First-principles data

amorphous SiO2 with 4.1 OH per nm², band of the Si-O stretch of OH bonded to Si (mixed with the motion of the slab's own bonds; one mode per cell) at the reacting site after the step O-H* + O-Hf(NEtMe)3* → (O)2Hf(NEtMe)2* + HNEtMe (earlier: Hf(NEtMe)4 binds at O-H and loses NEtMe as HNEtMe), 1.5 nm² cell; rev-vdW-DF2 (remark: one small patch, and a learned potential made the glass; the product may have lower forms); ⟨d⟩ of the stretching bonds: 1.643 angstrom